Simulation summary

Task: estimate the MACE-MPA-0 (machine-learned potential) result for a neutral vacant silicon site (VSi) (site 2 of 6) in ordered Sn0.4Si0.6 (space group Cm) (supercell size: 30 atoms, chemical potential limit: Si-rich) (remark: doubtful: a label or description may not fit the structure that was computed).
Answer: ΔE_f 0.77 eV

Task: estimate the r²SCAN+SOC result for neutral nitrogen at an interstitial site (N_i) in HfTa5C5 (space group C2/m) (relative to the pure elements, supercell of 33 atoms) (remark: doubtful: it includes the strain energy of another functional's geometry).
Answer: ΔE_f -1.55 eV

Q: What does optB88-vdW give for a neutral Hf vacancy (site 1 of 3) in Hf5CuZn4 (space group P4/mmm) (40-atom cell, from the pure elements) (remark: doubtful: it includes the strain energy of another functional's geometry)?
A: The ΔE_f is 1.61 eV.

Task: estimate the rVV10 result for a neutral vacant tantalum site (VTa) (next to 3 S and 3 Se) in Ta2Mo2S3Se5 (space group P3m1) (relative to the pure elements, supercell of 36 atoms).
Answer: ΔE_f 3.46 eV

Q: What does HSE06+D3(BJ) give for a neutral vacant tin site (VSn) (site 2 of 4) in ordered SnS1.25Te0.75 (space group Pm) (relative to the pure elements, supercell of 24 atoms) (remark: doubtful: it includes the strain energy of another functional's geometry)?
A: The ΔE_f is 2.43 eV.

Task: estimate the HSE06 result for a neutral zinc-on-copper antisite defect (ZnCu) (site 2 of 3) in Cu5Zn6 (space group Immm) (supercell size: 33 atoms, chemical potential limit: Cu-rich) (remark: doubtful: it includes the strain energy of another functional's geometry).
Answer: ΔE_f 0.49 eV

Q: What does HSE06 give for the neutral iron self-interstitial (Fe_i) in Sr2Fe2OSe2F2 (space group I4/mmm) (relative to the pure elements, supercell of 36 atoms) (remark: doubtful: it includes the strain energy of another functional's geometry)?
A: The ΔE_f is 3.42 eV.

Task: estimate the PET-OMat-S (machine-learned potential) result for a neutral vacant cerium site (VCe) in CeRh3B2 (space group P6/mmm) (relative to the pure elements, supercell of 36 atoms).
Answer: ΔE_f 2.81 eV

Q: What does PBEsol give for a neutral vacant indium site (VIn) (next to 1 P and 3 Sb) in In2Al2PSb3 (space group Pm) (relative to the pure elements, supercell of 32 atoms)?
A: The ΔE_f is 1.41 eV.

Q: What does PET-MAD-S 1.6 (machine-learned potential) give for a neutral indium-on-strontium antisite defect (InSr) in SrCuInS3 (space group Cmcm) (relative to the pure elements, supercell of 36 atoms)?
A: The ΔE_f is 4.41 eV.

Q: What does r2SCAN give for a neutral vacant magnesium site (VMg) in SrMg2WN4 (space group Pmn2_1) (relative to the pure elements, supercell of 32 atoms)?
A: The ΔE_f is 6.26 eV.

Q: What does HSE06 give for the neutral aluminum self-interstitial (Al_i) in RuAl5 (space group I4/mcm) (supercell size: 24 atoms, chemical potential limit: Ru-rich) (remark: doubtful: it includes the strain energy of another functional's geometry)?
A: The ΔE_f is 1.48 eV.

Task: estimate the PET-MAD-S 1.6 (machine-learned potential) result for a neutral Cu interstitial in In5AlAs6 (space group R3) (24-atom cell, from the pure elements).
Answer: ΔE_f 1.16 eV

Q: What does LDA give for a neutral tin-on-tantalum antisite defect (SnTa) in TaSnS2Se2 (space group P-3m1) (relative to the pure elements, supercell of 24 atoms) (remark: doubtful: it includes the strain energy of another functional's geometry)?
A: The ΔE_f is 1.76 eV.

Q: What does PET-OMat-S (machine-learned potential) give for the neutral tantalum self-interstitial (Ta_i) in Ta3TiC2Sn2 (space group P3m1) (relative to the pure elements, supercell of 32 atoms)?
A: The ΔE_f is 6.50 eV.

Task: estimate the PBEsol result for a neutral Ga interstitial in Ga4AlP4As (space group I-4m2) (50-atom cell, from the pure elements).
Answer: ΔE_f 3.10 eV

Q: What does HSE06 give for a neutral vacant indium site (VIn) in LiZrNiIn (space group F-43m) (relative to the pure elements, supercell of 32 atoms) (remark: doubtful: it includes the strain energy of another functional's geometry)?
A: The ΔE_f is 4.69 eV.

Q: What does HSE06 give for a neutral selenium-on-sulfur antisite defect (SeS) (next to 1 Hg and 3 Zn) in HgZnSSe (space group Pm) (relative to the pure elements, supercell of 32 atoms)?
A: The ΔE_f is 0.00 eV.

Task: estimate the MACE-MPA-0 (machine-learned potential) result for a neutral O interstitial in Hf2GeSiO8 (space group Cmmm) (24-atom cell, from the pure elements).
Answer: ΔE_f 1.43 eV

Q: What does r²SCAN+D3(BJ) give for a neutral vacant zinc site (VZn) (site 4 of 5) in CdZn7Se2Te6 (space group Pmm2) (relative to the pure elements, supercell of 32 atoms)?
A: The ΔE_f is 2.78 eV.

Q: What does PET-OMat-S (machine-learned potential) give for a neutral vacant nickel site (VNi) (5-fold site) in Ni2HfGe2 (space group P4/nmm) (relative to the pure elements, supercell of 40 atoms)?
A: The ΔE_f is 0.89 eV.

Q: What does r²SCAN+D3(BJ) give for neutral nitrogen at an interstitial site (N_i) in LaY2Pd9 (space group P4/mmm) (relative to the pure elements, supercell of 24 atoms)?
A: The ΔE_f is 1.59 eV.

Q: What does r2SCAN give for a neutral vacant tantalum site (VTa) (site 2 of 3) in HfTa5C6 (space group P-3m1) (relative to the pure elements, supercell of 48 atoms)?
A: The ΔE_f is 4.06 eV.

Q: What does r2SCAN give for a neutral vanadium-on-rhodium antisite defect (site 3 of 3) in V3Rh5 (space group Amm2) (supercell size: 32 atoms, chemical potential limit: Rh-rich)?
A: The ΔE_f is 1.94 eV.

Task: estimate the HSE06 result for neutral hydrogen at an interstitial site (H_i) in SnSi5C6 (space group P-4m2) (relative to the pure elements, supercell of 48 atoms) (remark: doubtful: it includes the strain energy of another functional's geometry).
Answer: ΔE_f 2.34 eV

Q: What does r2SCAN give for a neutral vacant niobium site (VNb) (14-fold site) in Ti4Nb3Pt2 (space group P-3m1) (relative to the pure elements, supercell of 36 atoms)?
A: The ΔE_f is 2.11 eV.

Q: What does rVV10 give for a neutral vacant platinum site (VPt) in HfPtTe4 (space group P-3m1) (relative to the pure elements, supercell of 24 atoms)?
A: The ΔE_f is 2.63 eV.

Task: estimate the PET-OMat-S (machine-learned potential) result for a neutral molybdenum-on-vanadium antisite defect (Mo_V) (site 1 of 2) in V2WMoS8 (space group P3m1) (relative to the pure elements, supercell of 36 atoms) (remark: doubtful: it includes the strain energy of another functional's geometry).
Answer: ΔE_f 0.03 eV

Q: What does AM05 give for a neutral Cs vacancy in CsCuCdSe2 (space group C2/m) (30-atom cell, from the pure elements) (remark: doubtful: it includes the strain energy of another functional's geometry)?
A: The ΔE_f is 2.73 eV.

Task: estimate the PBEsol result for a neutral B vacancy (site 2 of 2) in BaBS3 (space group P1) (30-atom cell, from the pure elements).
Answer: ΔE_f 2.69 eV

Q: What does HSE06 give for a neutral vacant cadmium site (VCd) in CdIn2GeO6 (space group R3) (relative to the pure elements, supercell of 40 atoms) (remark: doubtful: it includes the strain energy of another functional's geometry)?
A: The ΔE_f is 5.77 eV.

Q: What does PBEsol give for a neutral Al-on-Ga antisite (site 1 of 3) in Ga3Al4P2As5 (space group R3m) (56-atom cell, from the pure elements)?
A: The ΔE_f is -0.26 eV.